Calculated properties

monoclinic Bi3La6SbTe2 (space group C2/m), 121Sb Mössbauer parameters / r2SCAN+rVV10 / δ(Sb) relative to InSb: 1.13 mm/s / e²qQ for Sb: -0.64 mm/s / main component Vzz of the EFG tensor at Sb: 1.46 ×10²¹ V/m² / asymmetry parameter η of the Sb EFG tensor: 0.82
monoclinic PtSbS4 (space group C2/m), 121Sb Mössbauer parameters / r2SCAN+rVV10 / δ(Sb) relative to InSb: -3.60 mm/s / e²qQ for Sb: -2.95 mm/s / main component Vzz of the EFG tensor at Sb: 6.72 ×10²¹ V/m² / asymmetry parameter η of the Sb EFG tensor: 0.47
CrSbS (space group P213), 121Sb Mössbauer spectrum / r2SCAN / δ(Sb) relative to InSb: -0.75 mm/s / e²qQ for Sb: -25.27 mm/s / main component Vzz of the EFG tensor at Sb: 57.6 ×10²¹ V/m² / asymmetry parameter η of the Sb EFG tensor: 0.00
GdSbAt6 (space group C2), 121Sb Mössbauer spectrum / r2SCAN+rVV10 / δ(Sb) relative to InSb: -7.68 mm/s / e²qQ for Sb: 0.68 mm/s / main component Vzz of the EFG tensor at Sb: -1.54 ×10²¹ V/m² / asymmetry parameter η of the Sb EFG tensor: 0.37
cubic MgBa2SbO6 (space group Fm-3m), 121Sb Mössbauer parameters / r2SCAN / δ(Sb) relative to InSb: 8.44 mm/s / e²qQ for Sb: 0.00 mm/s
tetragonal GaSr4Sb4 (space group P4_2/nmc), 121Sb Mössbauer parameters / r2SCAN+rVV10 / δ(Sb) relative to InSb: 0.75 mm/s / e²qQ for Sb: -9.98 mm/s / main component Vzz of the EFG tensor at Sb: 22.8 ×10²¹ V/m² / asymmetry parameter η of the Sb EFG tensor: 0.13
tetragonal BiSrSb2 (space group P4/mmm), 121Sb Mössbauer parameters / r2SCAN+rVV10 / δ(Sb) relative to InSb: -2.68 mm/s / e²qQ for Sb: -12.26 mm/s / main component Vzz of the EFG tensor at Sb: 28.0 ×10²¹ V/m² / asymmetry parameter η of the Sb EFG tensor: 0.02
Ba2BiSb2 (space group Immm), 121Sb Mössbauer spectrum / r2SCAN+rVV10 / δ(Sb) relative to InSb: -0.62 mm/s / e²qQ for Sb: -14.83 mm/s / main component Vzz of the EFG tensor at Sb: 33.8 ×10²¹ V/m² / asymmetry parameter η of the Sb EFG tensor: 0.96
MgSb2F12 (space group P-1), 121Sb Mössbauer spectrum / r2SCAN+rVV10 / δ(Sb) relative to InSb: 9.92 mm/s / e²qQ for Sb: -2.33 mm/s / main component Vzz of the EFG tensor at Sb: 5.31 ×10²¹ V/m² / asymmetry parameter η of the Sb EFG tensor: 0.22
rhombohedral Co2RbSbCl8 (space group R-3), 121Sb Mössbauer parameters / r2SCAN+rVV10 / δ(Sb) relative to InSb: -10.59 mm/s / e²qQ for Sb: 0.25 mm/s / main component Vzz of the EFG tensor at Sb: -0.58 ×10²¹ V/m² / asymmetry parameter η of the Sb EFG tensor: 0.00
monoclinic CuCaSbSe3 (space group P2_1/m), 121Sb Mössbauer parameters / r2SCAN / δ(Sb) relative to InSb: -8.34 mm/s / e²qQ for Sb: 2.87 mm/s / main component Vzz of the EFG tensor at Sb: -6.55 ×10²¹ V/m² / asymmetry parameter η of the Sb EFG tensor: 0.35
tetragonal Sn2BaSb2 (space group I4/mmm), 121Sb Mössbauer parameters / r2SCAN+rVV10 / δ(Sb) relative to InSb: -1.18 mm/s / e²qQ for Sb: 10.44 mm/s / main component Vzz of the EFG tensor at Sb: -23.8 ×10²¹ V/m² / asymmetry parameter η of the Sb EFG tensor: 0.00
rhombohedral Mg2SbN (space group R-3m), 121Sb Mössbauer parameters / r2SCAN / δ(Sb) relative to InSb: -2.11 mm/s / e²qQ for Sb: 23.21 mm/s / main component Vzz of the EFG tensor at Sb: -52.9 ×10²¹ V/m² / asymmetry parameter η of the Sb EFG tensor: 0.00
famatinite Cu3SbS4 (space group I-42m), 121Sb Mössbauer parameters / r2SCAN / δ(Sb) relative to InSb: -1.21 mm/s / e²qQ for Sb: -0.23 mm/s / main component Vzz of the EFG tensor at Sb: 0.52 ×10²¹ V/m² / asymmetry parameter η of the Sb EFG tensor: 0.00
trigonal Zn2EuSb2 (space group P-3m1), 121Sb Mössbauer parameters / r2SCAN+rVV10 / δ(Sb) relative to InSb: 1.33 mm/s / e²qQ for Sb: 2.75 mm/s / main component Vzz of the EFG tensor at Sb: -6.27 ×10²¹ V/m² / asymmetry parameter η of the Sb EFG tensor: 0.00
monoclinic CrSbP2O8 (space group P2_1/m), 121Sb Mössbauer parameters / r2SCAN / δ(Sb) relative to InSb: -8.85 mm/s / e²qQ for Sb: 11.93 mm/s / main component Vzz of the EFG tensor at Sb: -27.2 ×10²¹ V/m² / asymmetry parameter η of the Sb EFG tensor: 0.29
tetragonal InCs4SbBr12 (space group P4/mmm), 121Sb Mössbauer parameters / r2SCAN+rVV10 / δ(Sb) relative to InSb: 2.31 mm/s / e²qQ for Sb: 0.60 mm/s / main component Vzz of the EFG tensor at Sb: -1.36 ×10²¹ V/m² / asymmetry parameter η of the Sb EFG tensor: 0.00
hexagonal Zr3Hf3GeSb2 (space group P-62m), 121Sb Mössbauer parameters / r2SCAN / δ(Sb) relative to InSb: 2.43 mm/s / e²qQ for Sb: -1.80 mm/s / main component Vzz of the EFG tensor at Sb: 4.11 ×10²¹ V/m² / asymmetry parameter η of the Sb EFG tensor: 0.00
hexagonal SnPd6Sb2 (space group P-62m), 121Sb Mössbauer parameters / r2SCAN / δ(Sb) relative to InSb: 0.44 mm/s / e²qQ for Sb: -7.59 mm/s / main component Vzz of the EFG tensor at Sb: 17.3 ×10²¹ V/m² / asymmetry parameter η of the Sb EFG tensor: 0.00
Pd4Cu3Sb (space group Pmma), 121Sb Mössbauer spectrum / r2SCAN / δ(Sb) relative to InSb: 2.13 mm/s / e²qQ for Sb: 3.67 mm/s / main component Vzz of the EFG tensor at Sb: -8.37 ×10²¹ V/m² / asymmetry parameter η of the Sb EFG tensor: 0.70
tetragonal PdCo2Ti8Sb4 (space group I-42m), 121Sb Mössbauer parameters / r2SCAN / δ(Sb) relative to InSb: 1.81 mm/s / e²qQ for Sb: -3.47 mm/s / main component Vzz of the EFG tensor at Sb: 7.92 ×10²¹ V/m² / asymmetry parameter η of the Sb EFG tensor: 0.34
monoclinic Cu2Ba3K2Sb2S10 (space group C2/m), 121Sb Mössbauer parameters / r2SCAN+rVV10 / δ(Sb) relative to InSb: -2.41 mm/s / e²qQ for Sb: 11.74 mm/s / main component Vzz of the EFG tensor at Sb: -26.8 ×10²¹ V/m² / asymmetry parameter η of the Sb EFG tensor: 0.07
tetragonal SnIr2SrSb (space group P4/nmm), 121Sb Mössbauer parameters / r2SCAN / δ(Sb) relative to InSb: 2.32 mm/s / e²qQ for Sb: 3.55 mm/s / main component Vzz of the EFG tensor at Sb: -8.11 ×10²¹ V/m² / asymmetry parameter η of the Sb EFG tensor: 0.00
tetragonal SnNi2SrSb (space group P4/nmm), 121Sb Mössbauer parameters / r2SCAN / δ(Sb) relative to InSb: 1.80 mm/s / e²qQ for Sb: -1.32 mm/s / main component Vzz of the EFG tensor at Sb: 3.01 ×10²¹ V/m² / asymmetry parameter η of the Sb EFG tensor: 0.00